Calculated properties

[PBEsol] trigonal Pd-Au-In compound PdAuIn2 (P-3m1, trigonal), biaxially strained by -3% in the (0001) plane (remark: without LO-TO splitting): highest phonon wavenumber at q = 0 (without LO–TO splitting) = 173 cm⁻¹
[r2SCAN] α-BeO, -1% strain applied along the [1-100] axis (remark: without LO-TO splitting): highest phonon wavenumber at q = 0 (without LO–TO splitting) = 902 cm⁻¹; vs lab value: unstrained BeO (bromellite, P63mc): highest zone-centre phonon 1097 cm⁻¹ (Raman)
[BLYP] cubic Ca3GeO5 (P-43m, cubic), lattice parameters set to Sr3GeO5 values (remark: without LO-TO splitting): highest phonon wavenumber at q = 0 (without LO–TO splitting) = 635 cm⁻¹
[r2SCAN+rVV10] Mo2TiS5Se (Cm) (remark: without LO-TO splitting): highest phonon wavenumber at q = 0 (without LO–TO splitting) = 455 cm⁻¹
[PET-OMat-S (machine-learned potential)] rhombohedral copper lead fluoride (CuPbF6) (R-3, rhombohedral) (remark: without LO-TO splitting): highest phonon wavenumber at q = 0 (without LO–TO splitting) = 439 cm⁻¹
[PET-OMAD-S (machine-learned potential)] rhombohedral tantalum gallium carbide (Ta2GaC) (R3m, rhombohedral) (remark: without LO-TO splitting): highest phonon wavenumber at q = 0 (without LO–TO splitting) = 663 cm⁻¹
[PBEsol] monoclinic magnesium chromium oxide (MgCrO4) (P2_1/c, monoclinic) (remark: without LO-TO splitting): highest phonon wavenumber at q = 0 (without LO–TO splitting) = 1046 cm⁻¹
[r2SCAN+D3(BJ)] B2S2Te9 (C2) (remark: without LO-TO splitting): highest phonon wavenumber at q = 0 (without LO–TO splitting) = 544 cm⁻¹
[r2SCAN+D3(BJ)] AcF2I (P-3m1), -2.4% uniaxial strain along [1-100] (remark: without LO-TO splitting): highest phonon wavenumber at q = 0 (without LO–TO splitting) = 347 cm⁻¹
[SevenNet-l3i5 (machine-learned potential)] monoclinic Ba2O6PbPt2Sr (Cm, monoclinic), biaxially strained by +1.6% in the (010) plane (remark: without LO-TO splitting): highest phonon wavenumber at q = 0 (without LO–TO splitting) = 572 cm⁻¹
[MACE-MPA-0 (machine-learned potential)] rhombohedral lanthanum bismuth selenide (La6BiSe12) (R-3, rhombohedral) (remark: without LO-TO splitting): highest phonon wavenumber at q = 0 (without LO–TO splitting) = 172 cm⁻¹
[r2SCAN] trigonal C5CrSi3Ti (P3m1, trigonal), biaxially strained by -0.5% in the (0001) plane (remark: without LO-TO splitting): highest phonon wavenumber at q = 0 (without LO–TO splitting) = 835 cm⁻¹
[PBEsol] Pd3In2 (P-3m1) (remark: without LO-TO splitting): highest phonon wavenumber at q = 0 (without LO–TO splitting) = 195 cm⁻¹
[PET-OMat-S+D3(BJ) (machine-learned potential)] triclinic gold gallium telluride (AuGaTe2) (P1, triclinic), biaxially strained by +1% in the (001) plane (remark: without LO-TO splitting): highest phonon wavenumber at q = 0 (without LO–TO splitting) = 234 cm⁻¹
[PBEsol] tetragonal cadmium arsenide (CdAs2) (I4_122, tetragonal), -2.4% strain applied along the [110] axis (remark: without LO-TO splitting): highest phonon wavenumber at q = 0 (without LO–TO splitting) = 255 cm⁻¹
[r2SCAN] trigonal cadmium beryllium zinc sulfide (CdBeZn2S4) (P3m1, trigonal), +2.25% shear deformation between [1-100] and [0001] (remark: without LO-TO splitting): highest phonon wavenumber at q = 0 (without LO–TO splitting) = 590 cm⁻¹